Calculations on an O atom (bonded to 1 In, 1 Ga and 1 Zn; 2.74 Å from the defect) at interstitial H (charge -1; as H on metal; nearest metals Ga at 1.6 Å, In at 2.9 Å, Zn at 2.9 Å, In at 3.1 Å and Zn at 3.1 Å) in amorphous InGaZnO4 of low density (4.75 g/cm³) with r2SCAN meta-GGA (remark: not checked against measurements; a learned potential made the glass; the structure isn't a minimum in HSE06; usually not the lowest form at this charge; includes a lasting rearrangement of the glass; without the cell's charged background, about 0.2 eV higher per unit of positive charge; with the core hole its sign may differ) yield an initial-state contribution to the O 1s binding energy shift from the average over O atoms in the defect-free film of -0.64 eV and an initial-state O 1s core-level binding energy shift relative to the same atom in the defect-free structure of -0.06 eV.
With HSE06 ΔSCF on r2SCAN+rVV10 geometries, we obtain for a C atom (in C16H41N4Nb; bonded to N and 3 C) of reacted Nb(NtBu)(NEt2)3 (turned into C16H41N4Nb (with H2 from the slab, on O)) on α-cristobalite SiO2(101) surface with 4.9 single silanol groups per nm² (coverage 0.61 per nm²) (remark: not checked against measurements; other products may be lower) a core-level C 1s binding-energy shift (relative to C bonded to N and 3 C in gaseous Nb(NtBu)(NEt2)3) of 0.80 eV.